{"formula": "bare RuAl(110) surface", "case": "surface Ru atom (bonded to 6 Al and 4 Ru, and to 2 C and Co of the adsorbate; 0.3 Å above the adsorbate-free surface's top heavy atom; one of 2 alike) beside intact adsorbed CoCp2, at a coverage of 1.00/nm²", "xc": "r²SCAN ΔSCF on r²SCAN+rVV10 geometries", "remark": "its lab check passed, but had no case like this; partly dissociated, with a bond stretched by over 18%; at best metastable, as a reacted form is lower", "core-level Ru 3d5/2 binding-energy shift (relative to the substrate's own line) [eV]": 0.45, "initial-state part of the Ru 3d5/2 shift (relative to the substrate's own line) [eV]": 0.46, "final-state (screening) part of the Ru 3d5/2 shift (relative to the substrate's own line) [eV]": -0.01}